DFT-PBEsol predicts that a single Cu adatom on the Mo_0.75Ti_0.25 top layer of Mo(110) (remark: not checked against measurements; the added element's arrangement is assumed) has an activation energy for adatom hopping along the easiest direction of 0.428 eV.
DFT-PBEsol gives a single Mo adatom on the Ru_0.75Sn_0.25 top layer of Ru(0001) (remark: not checked against measurements; the added element's arrangement is assumed) an activation energy for adatom hopping along the easiest direction of 1.681 eV and an energy barrier for the exchange mechanism with a surface atom of 1.966 eV.
RPBE gives Cu/Zn(2 ML)/Cu(111) with the overlayer pseudomorphic, single adatom (remark: not checked against measurements; the adatom is metastable, as it's lower once it enters or rearranges the surface; the added element's arrangement is assumed) an activation energy for adatom hopping along the easiest direction of 0.039 eV.
r2SCAN+rVV10 predicts that a single Pt adatom on W(110) (remark: this method missed its lab check on barriers) has an activation energy for adatom hopping along the easiest direction of 0.647 eV.
DFT-PBEsol gives a single Ti adatom on a 1-ML pseudomorphic Ti film on Ta(110) (remark: not checked against measurements; functionals disagree on its spin; the added element's arrangement is assumed) an activation energy for adatom hopping along the easiest direction of 0.126 eV.
RPBE gives a single Mo adatom on the Co_0.75Bi_0.25 top layer of Co(0001) (remark: not checked against measurements; the adatom is metastable, as it's lower once it enters or rearranges the surface; the added element's arrangement is assumed) an activation energy for adatom hopping along the easiest direction of 0.676 eV and an energy barrier for the exchange mechanism with a surface atom of 0.294 eV.